DFT results

Cu3Ni (P4/mmm), neutral interstitial O, 32-atom supercell, Ni-rich conditions by HSE06 (remark: doubtful: it includes the strain energy of another functional's geometry) → formation energy E_f 0.93 eV
Co3Pt2NiSi3 (P3m1), (11-20) surface, 7.6 Å film by PBEsol → E_surf 2.11 J m-2
Pt2S4SeTaTe (Cm) by r2SCAN+D3(BJ) → average distance from Se to its 3 nearest neighbors 2.556 Å, average distance from S to its 3 nearest neighbors 2.449 Å
Sr2Rh3Zn (R-3m) by PBEsol → average DOS within approximately ±0.4 eV of the Fermi level 0.912 states/eV per atom
ClKORb2 (110) surface (Cmcm), film thickness 11.8 Å by PBEsol → CBM depth below vacuum 1.11 eV
MgRh4Sr (F-43m), Cu-on-Rh substitution, 3.12% Cu doping by r2SCAN → a-axis lattice constant 7.479 Å, mean distance between the dopant and its 6 nearest neighbours 2.649 Å, relative change in volume per atom -0.218 %
2H-SnS2 (P-3m1), sheet, 2 layers by PBEsol+D3(BJ) → ionization potential (IP) 6.76 eV; vs observed: SnS2 (P-3m1): ionisation energy = 6.44 eV (single crystal, 300 K, slight surface contamination, possible band bending, XPS)
Ga2PtZr (Pnma), neutral vacancy on the Ga sublattice (next to 3 Ga, 2 Pt and 4 Zr), 32-atom cell, chemical potentials of the pure elements by PBEsol → formation energy E_f 2.23 eV
Rh3SbZn2 (11-20) surface (P-3m1), film thickness 4.3 Å by r2SCAN+SOC (remark: doubtful: it includes the strain energy of another functional's geometry) → E_surf 1.40 J m-2
Ti8Ir2AgAu (I4/mmm) by r2SCAN → average DOS within approximately ±0.4 eV of the Fermi level 0.521 states/eV per atom, mixing enthalpy with respect to P4/mmm Ti4IrAu and P4/mmm Ti4IrAg -3.819 meV/atom
Zr4Ga2BC (P2/m) by HISS (remark: doubtful: it includes the strain energy of another functional's geometry) → mixing enthalpy with respect to R-3m Zr2GaC and R-3m Zr2GaB -6.383 meV/atom
Co2Fe2Ge, (0001)-oriented film, film thickness ~12 Å, plane indexed on the ordered lattice by PBEsol+SOC → work function φ 4.21 eV
AlBiNbO8Ta (P2) by r2SCANh → absorption edge at α = 10 μm⁻¹ 4.006 eV, R at 589 nm 16.05 %, refractive index at 589 nm 2.337, optical extinction coefficient at a wavelength of 589 nm 0.000, refractive index at 193 nm 2.521, optical extinction coefficient at a wavelength of 193 nm 1.170
SnGe7 (C2/m), neutral Ge-on-Sn antisite, 32-atom cell by r2SCAN → mean outward relaxation of the nearest neighbours around the defect -0.119 Å, max. displacement of host atoms 0.129 Å
Cd7MgTe8 (I-42m), vanadium-on-Cd substitution (site 3 of 3), 1/14 substitution by PET-OMat-S (machine-learned potential) → ΔE_sub 1.46 eV
Br5InTl4 (100) surface (I4/m), film thickness 20.7 Å by r2SCAN → ionization potential (IP) 5.32 eV
Co4MnNi4 (100) surface (I4/mmm), film thickness 3.7 Å by MEAM (force field) → E_surf 1.97 J m-2
O8Sr6Zr (Fm-3m), P-on-O substitution (6-fold site), 6.25% P doping by r2SCAN → a-axis lattice constant 10.34 Å, mean distance between the dopant and its 6 nearest neighbours 2.749 Å, relative change in volume per atom 5.298 %
Sr3Si2As4 (C2/c), (001) surface, 9.3 Å film by PBEsol → E_surf 0.47 J m-2
Cu6TaTi2 (11-20) surface (P6/mmm), film thickness 10.9 Å by HSE06 → work function φ 4.83 eV
Ag4CuZn5 (110) surface (P4/mmm), film thickness 8.3 Å by HSE06 (remark: doubtful: it includes the strain energy of another functional's geometry) → E_surf 0.98 J m-2
Mg4Sr5Zn (101) surface (P4/mmm), film thickness 8.0 Å by HSE06 → calculated bandgap 0.00 eV
CoNi2Pd (110) surface (P4/mmm), film thickness 3.6 Å by HSE06 (remark: doubtful: it includes the strain energy of another functional's geometry) → E_surf 1.26 J m-2
Mn2SbTi (Fm-3m), Bi-on-Sb substitution, 1/8 substitution by PBEsol+DMFT → maximum PM-phase persistent d-shell moment 0.514 μB, maximum equal-time d-shell moment 1.969 μB
GeMn2 (10-10) surface (P6_3/mmc), film thickness 3.6 Å by LDA (remark: doubtful: it includes the strain energy of another functional's geometry) → E_surf 2.13 J m-2
PdRu4Si5 (P4/mmm) by HISS → calculated bandgap 0.00 eV
C6NbTa3Ti2 (P3m1), neutral vacancy on the Ta sublattice (site 1 of 3), 48-atom cell, chemical potentials of the pure elements by HSE06 (remark: doubtful: it includes the strain energy of another functional's geometry) → formation energy E_f 4.84 eV
CaNiO3 (100) surface (I4/mcm), film thickness 5.0 Å by r2SCAN → E_surf 0.99 J m-2
Hf2O7Sr3 (Ccce), S-on-O substitution (site 2 of 3), 1/14 substitution by DD-r2SCANH → calculated maximum bandgap in the neighbourhood of the Fermi energy 6.436 eV, calculated E_LUMO − E_HOMO 6.436 eV
Co2NiW (I4/mmm) by HSE06 → average DOS within approximately ±0.4 eV of the Fermi level 0.560 states/eV per atom, Voigt–Reuss–Hill shear modulus 143.1 GPa, Hill Young's modulus E_H 370.8 GPa, ν (Hill average) 0.295, longitudinal acoustic velocity (polycrystalline average) 6.092 km s⁻¹, transverse elastic wave velocity in the polycrystal 3.283 km s⁻¹
Cs3CuRb2Sb2 (R-3m) by r2SCAN → elastic stiffness coefficient c44 4.38 GPa, ν (Hill average) 0.301, longitudinal acoustic velocity (polycrystalline average) 2.378 km s⁻¹, transverse elastic wave velocity in the polycrystal 1.268 km s⁻¹, θ_D from the mean sound velocity 121.0 K
AsSe5Y6 (010) surface (C2/m), film thickness 12.1 Å by r2SCAN → E_surf 0.91 J m-2